First-principles data

Co at the Σ13 (320)[001] symmetric tilt grain boundary in fcc Cu, substituting for Cu 3.4 Å from the boundary plane, one solute atom per 0.69 nm² / DFT (r2SCAN) (remark: this method missed its lab check) / energy of the segregated solute minus that of the solute on a substitutional site in bulk Cu 0.02 eV
Bi at the coincidence interface of Cu(111) with N-terminated TiN(111), one solute atom per 0.66 nm², matched at 4:3 surface cells, rotated by 30°, TiN strained by -2.4% and -2.4% / DFT (PBEsol) (remark: not checked against measurements; an idealized interface, with no sites tried inside the TiN) / lowest segregation energy, referenced to a substitutional site in bulk Cu (negative values favour segregation) 0.10 eV
Zn at the Cu/TaN coincidence phase boundary, (111) plane of Cu against the Ta-terminated (0001) plane of WC-type TaN, substituting for Cu 1.1 Å from the interface plane, one solute atom per 0.66 nm², matched at 4:3 surface cells, rotated by 30°, TaN strained by -0.6% and -0.6% / DFT (r2SCAN) (remark: not checked against measurements; an idealized interface, with no sites tried inside the TaN) / energy of the segregated solute minus that of the solute on a substitutional site in bulk Cu -0.06 eV
Cu(111)/Si-terminated 3C-SiC(111) coincidence interface containing Al, one solute atom per 0.72 nm², matched at 13:9 surface cells, rotated by 13.9°, SiC strained by -1.4% and -1.4% / RPBE (remark: not checked against measurements; an idealized interface, with no sites tried inside the SiC) / lowest segregation energy, referenced to a substitutional site in bulk Cu (negative values favour segregation) 0.00 eV